First-principles data

orthorhombic NiMnPdS4 (Imma) was studied in r²SCAN, where its magnetization M equals 0.3 μB per atom. monoclinic GdMoN3 (C2/c) was studied in r²SCAN, where its hole effective mass at 12° from the c axis equals 0.67 m_0, its hole effective mass mh* at 12° from the (100) normal equals 1.4 m_0 and its hole effective mass along b equals 2.3 m_0. orthorhombic MgFe6Al6 (Immm) was studied in r²SCAN, where its unscreened plasma frequency equals 2.77 eV, its root-mean-square Fermi velocity equals 3.70 ×10⁵ m/s, its ρλ equals 25.4 ×10⁻¹⁶ Ω m², its minimum unscreened plasma frequency equals 2.11 eV, its maximum Drude plasma frequency equals 3.74 eV and its ρλ along the most favorable axis equals 16.2 ×10⁻¹⁶ Ω m². Within r²SCAN, tetragonal Pd4PtSb2 (P4/mmm) is found to have an imaginary part of the dielectric constant due to interband transitions at 3 eV of 12 and an imaginary part of the dielectric constant due to interband transitions at 5 eV of 7.1. Within r²SCAN, tetragonal La3Ga2Al (P4/mmm) is found to have a CIE L* of 82, a CIELAB a* of -4, a b* value of -2 and a C*ab of 4. C11H10Cl2N2 (Cc) was studied in r2SCAN+rVV10 shifted to the HSE06 gap, where its energy at which direct absorption first reaches 1 per micrometre equals 3.76 eV, its calculated absorption onset relative to the band gap equals 0.01 eV, its energy at which direct absorption first reaches 10 per micrometre equals 3.79 eV, its α_dir(589 nm) equals 0.00 per μm and its ideal solar cell efficiency η (thickness L = 0.5 μm, direct absorption) equals 0.4 %. Mg3Ga4Ge2 (P-62m) was studied in r²SCAN, where its optical dielectric constant (real part, 633 nm) equals -3.9 and its ε″(633 nm) equals 48. Within r²SCAN, Sr2Pt2In3Sn (Cm) is found to have a B0 of 60 GPa.